DFT results

formula	symmetry	theory	result
Cd3(C4O4)2(OH)2	C2/m	r2SCAN+rVV10	calculated band gap 2.3 eV
Cu2S	P43212	r²SCAN	quadrupole coupling size (S) 10.9 MHz; highest NQR line (S) 5.56 MHz
orthorhombic AgZnGa3	No. 63	r²SCAN	interband ε2 (0.5 eV) 104; interband ε2 (0.75 eV) 96; interband ε2 (1 eV) 69; interband ε2 (1.25 eV) 53; interband ε2 (1.5 eV) 49; interband ε2 (2 eV) 37
KSO2Br	Pmmn	r2SCAN+rVV10	energy above hull 50 meV/atom; cohesive energy 3.70 eV/atom; density 2.79 g/cm³